Computed values

We ran RPBE on Br diffusion along the coincidence interface of Rh(111) with Al-terminated α-Al2O3(0001) (matched at 3:1 surface cells, rotated by 30°, Al2O3 strained by -2.2% and -2.2%) (remark: the same calculation in r2SCAN missed its lab check; an idealized interface; the cell's two interfaces act on each other across the thin layer) and found that its E_m(Br_Rh–V_Rh) along [1̄01] is 1.85 eV and its E_m(Br_Rh–V_Rh) along [12̄1] is 1.85 eV.

We ran HSE06+D3(BJ)//r2SCAN+rVV10 on a 4-atom Re cluster on bare GaN(10-10) (unreacted with the surface) (remark: the same calculation in r2SCAN+rVV10 missed its lab check) and found that its energy of the non-flat (heaped or upright) geometry referenced to the flat-lying geometry is 0.54 eV.

When Pca2₁ ZrO₂ with Ca on 3.12% and W on 3.12% of the cation sites (zero pressure, one Zr₃₀CaWO₆₄ SQS) is calculated with PBEsol (remark: not checked against measurements), the calculated energy band gap (counting any defect levels) is 2.52 eV.

When a Zn atom (bonded to 4 O; 3.37 Å from the defect) at interstitial H (charge -1; as a hydroxyl; nearest metals Zn at 2.4 Å, Zn at 2.4 Å, Zn at 2.4 Å, Zn at 2.6 Å and Zn at 2.7 Å) in a-InZnO (In:Zn = 1:5) is calculated with r2SCAN (remark: such values missed their lab check; a learned potential made the glass; metals trap two of the electrons, and in HSE06 such forms are almost never as stable as charge +1; includes a lasting rearrangement of the glass), the ⁶⁷Zn quadrupolar coupling constant C_Q is 21.8 MHz and the asymmetry parameter η of the electric field gradient tensor is 0.83.

When a surface Ta atom (bonded to 3 N, and to 2 O and Cl of the adsorbate; level with the adsorbate-free surface's top heavy atom) beside reacted MoO2Cl2 (split into ClMo (on Ta), 2 × O (on Ta) and Cl (on Ta)) on bare θ-TaN(0001), ending in Ta (coverage 1.12 × 10¹⁴ cm⁻²) is calculated with r2SCAN+rVV10 (remark: the surface is metastable, as it has a lower form; other products may be lower), the minimum bond distance r_min(Ta–N) is 2.22 angstrom, the distance from Ta to its farthest bonded N neighbor is 2.23 angstrom, the bond length between surface Ta and adsorbate O is 2.08 angstrom and the bond length between surface Ta and adsorbate Cl is 2.52 angstrom.

When an O atom (bonded to 2 In and 1 Ga; 3.79 Å from the defect) at an O vacancy (charge +2; the missing O was bonded to 3 Ga; nearest metals Ga at 1.8 Å, Ga at 2.1 Å, Ga at 2.8 Å, In at 3.1 Å and Ga at 3.5 Å) in a-InGaO (In:Ga = 1:2) is calculated with HSE06 on r2SCAN geometries (remark: such values missed their lab check; a learned potential made the glass), the electric quadrupole coupling constant C_Q of the O-17 nucleus is 4.64 MHz.

We ran r2SCAN ΔSCF on r2SCAN+rVV10 geometries on a surface Hf atom (bonded to 6 O, and to O of the adsorbate; 1.1 Å below the adsorbate-free surface's top heavy atom) beside intact adsorbed MoO2Cl2 on hydroxyl-covered monoclinic HfO₂(001) with a bridging OH density of 7.6 × 10¹⁴ cm⁻² (coverage 0.95 × 10¹⁴ cm⁻²) (remark: its lab check passed, but had no case like this; its calibration, in a metal, may not carry over; less sure for a transition metal in a compound) and found that its E_B(Hf 4f7/2) (adsorbate-free surface E_vac = 0, calibrated to one experimental line) is 21.77 eV.

We ran rev-vdW-DF2 on r2SCAN+rVV10 geometries on the reaction Ge-Se + CH3OH → Ge-OCH3 + H-Se of one molecule with one Ge-Se bond in glassy GeSe (for the bond with the lowest-lying transition state identified) (remark: barely checked against measurements; a learned potential made the glass; probably about 0.2 eV too low, to judge by coupled cluster on molecules; a higher saddle may lie on the way) and found that its ΔE‡ relative to the molecule's lowest minimum beside the bond is 1.28 eV.

When Be on C's site next to S on C's site in C [Fd-3m] (charge -1, spin 1/2, about Cs symmetry, nucleus: C with 4 C at 1.51 to 1.56 Å, 2.96 Å from the atom with the most spin, mean of 2 alike) is calculated with r2SCAN on HSE06 geometries (remark: in a test radical the isotropic part was over 25% off the all-electron value), the carbon-13 contact hyperfine coupling is 31.2 MHz and the b(¹³C) (where A∥ = a + 2b) is 0.80 MHz.

We ran r2SCAN on HSE06 geometries on the Hᵢ–Ca_Zr complex in m-zirconium dioxide (charge 0, spin 1/2, about C1 symmetry, nucleus: Ca with 1 H at 2.21 Å and 7 O at 2.22 to 2.50 Å, part of the defect, 2.5 Å from the atom with the most spin) (remark: this charge is never the stable one; the isotropic part lacks core polarization) and found that its ⁴³Ca Fermi contact coupling is 0.15 MHz and its anisotropic ⁴³Ca hyperfine constant b (A∥ = a + 2b) is -1.15 MHz.

We ran r2SCAN on Ru-for-Cu substitution at the (211) twin boundary in θ-CuAl₂ (with 1.36 solute atoms per square nanometre) (remark: not checked against measurements; may include another fault beside the boundary) and found that its minimum E_seg with respect to an equivalent bulk CuAl₂ site (negative if bound) is -0.36 eV.

When a C atom (bonded to H, 2 C and Ru; one of 7 alike) of intact adsorbed RuCp2 on bare β-Si3N4(0001) (coverage 0.67 per nm²) is calculated with r2SCAN ΔSCF on r2SCAN+rVV10 geometries (remark: not checked against measurements; the surface is metastable, as it has a lower form; partly dissociated, with a bond stretched by over 18%), the core-level C 1s binding-energy shift (relative to C bonded to H, 2 C and Ru in gaseous RuCp2) is 0.75 eV, the initial-state part of the C 1s shift (relative to C bonded to H, 2 C and Ru in gaseous RuCp2) is 1.92 eV and the final-state (screening) part of the C 1s shift (relative to C bonded to H, 2 C and Ru in gaseous RuCp2) is -1.17 eV.